Simulation summary

## Ta3FeNi (space group Cmme, #67), superlattice, 2/2 stacking
PBEsol results
mean distance from Fe to its 9 nearest neighbours: 2.603 Å